Calculated properties

## solid W(C5H4tBu)2O, molecular solid, space group: C2/c, formula units per primitive cell: 2, packing: hypothetical, from the Mo analog
rev-vdW-DF2 results
mean W-O bond length: 1.758 Å
mean W-C bond length: 2.378 Å
shortest intermolecular O-H contact: 2.37 Å
shortest intermolecular O-C contact: 3.11 Å
shortest intermolecular H-H contact: 2.25 Å